A (1 1 0) slab of lithium tetrafluoroantimonate(III) [P213, No. 198] (outermost layer F, subsurface Li, from the bulk band edges) was studied in DFT-r2SCAN, where its electron affinity equals 2.3 eV.